DFT results

At the r²SCAN level, the recoil ejection of Mo from the surface of molybdenum (110) (clean starting surface, added fluorine coverage 1.2 nm⁻²) (kick along the outward normal to Mo, 10 Mo-Mo and 1 Mo-F bonds to the surface, 1.48 Å below the highest atom, 0.84 nm² cell at 0 K) (remark: this method missed its lab check on differences between elements' cohesive energies) shows an unrelaxed removal energy of neutral Mo (all atoms fixed) of 7.00 eV.